When one Au adatom at the A step of Ir(111), the step with a square microfacet is calculated with transition-state theory on r2SCAN+rVV10 (remark: this method missed its lab check on barriers), the single-path rate of adatom descent at the step via the hopping mechanism at 25 °C is 3.1e+10 s⁻¹. When a single Pt adatom at a triangular-microfacet step edge (B step) on the (111) face of Pd is calculated with transition-state theory on PBEsol (remark: the same calculation in r2SCAN+rVV10 missed its lab check on barriers; the adatom is metastable, as it's lower once it enters or rearranges the surface; the program warned about an electronic state), the single-path rate of adatom descent at the step via the hopping mechanism at 25 °C is 0.0098 s⁻¹, the single-path rate of adatom descent at the step via the hopping mechanism at 100 °C is 7.2 s⁻¹, the single-path rate of adatom descent at the step via the hopping mechanism at 250 °C is 13000 s⁻¹ and the single-path rate of adatom descent at the step via the hopping mechanism at 400 °C is 870000 s⁻¹. We ran transition-state theory on r2SCAN+rVV10 with PBEsol's prefactor on a single tin adatom at a close-packed step of V(110) (remark: this method missed its lab check on barriers; the search for paths was incomplete) and found that its single-path rate of adatom descent at the step via the hopping mechanism at 25 °C is 4e-05 s⁻¹, its single-path rate of adatom descent at the step via the hopping mechanism at 100 °C is 0.094 s⁻¹, its single-path rate of adatom descent at the step via the hopping mechanism at 250 °C is 650 s⁻¹ and its single-path rate of adatom descent at the step via the hopping mechanism at 400 °C is 88000 s⁻¹. When one Pd adatom at the A step of Re(0001), the step with a square microfacet is calculated with transition-state theory on PBEsol with r2SCAN+rVV10's prefactor (remark: the same calculation in r2SCAN+rVV10 missed its lab check on barriers), the single-path rate of adatom descent at the step via the hopping mechanism at 25 °C is 420 s⁻¹, the single-path rate of adatom descent at the step via the hopping mechanism at 100 °C is 39000 s⁻¹, the single-path rate of adatom descent at the step via the hopping mechanism at 250 °C is 6.7e+06 s⁻¹ and the single-path rate of adatom descent at the step via the hopping mechanism at 400 °C is 1.2e+08 s⁻¹. We ran transition-state theory on RPBE with r2SCAN+rVV10's prefactor on a single In adatom at a B step (with a triangular microfacet) of Ag(111) (remark: the same calculation in r2SCAN+rVV10 missed its lab check on barriers) and found that its single-path rate of adatom descent at the step via the hopping mechanism at 25 °C is 1.7e+08 s⁻¹, its single-path rate of adatom descent at the step via the hopping mechanism at 100 °C is 9.7e+08 s⁻¹, its single-path rate of adatom descent at the step via the hopping mechanism at 250 °C is 7e+09 s⁻¹ and its single-path rate of adatom descent at the step via the hopping mechanism at 400 °C is 2.1e+10 s⁻¹. When one Zr adatom at the A step of Os(0001), the step with a square microfacet is calculated with transition-state theory on r2SCAN+rVV10 (remark: this method missed its lab check on barriers; the program warned about an electronic state), the single-path rate of adatom descent at the step via the hopping mechanism at 25 °C is 2.0 s⁻¹, the single-path rate of adatom descent at the step via the hopping mechanism at 100 °C is 550 s⁻¹, the single-path rate of adatom descent at the step via the hopping mechanism at 250 °C is 330000 s⁻¹ and the single-path rate of adatom descent at the step via the hopping mechanism at 400 °C is 1.2e+07 s⁻¹. When one Mg adatom at the A step of Hf(0001), the step with a square microfacet is calculated with transition-state theory on PBEsol (remark: the same calculation in r2SCAN+rVV10 missed its lab check on barriers), the single-path rate of adatom descent at the step via the hopping mechanism at 25 °C is 45 s⁻¹, the single-path rate of adatom descent at the step via the hopping mechanism at 100 °C is 5900 s⁻¹, the single-path rate of adatom descent at the step via the hopping mechanism at 250 °C is 1.5e+06 s⁻¹ and the single-path rate of adatom descent at the step via the hopping mechanism at 400 °C is 3.3e+07 s⁻¹. We ran transition-state theory on RPBE with PBEsol's prefactor on one Bi adatom at the A step of Pt(111), the step with a square microfacet (remark: the same calculation in r2SCAN+rVV10 missed its lab check on barriers) and found that its single-path rate of adatom descent at the step via the hopping mechanism at 25 °C is 5600 s⁻¹, its single-path rate of adatom descent at the step via the hopping mechanism at 100 °C is 280000 s⁻¹, its single-path rate of adatom descent at the step via the hopping mechanism at 250 °C is 2.4e+07 s⁻¹ and its single-path rate of adatom descent at the step via the hopping mechanism at 400 °C is 2.8e+08 s⁻¹.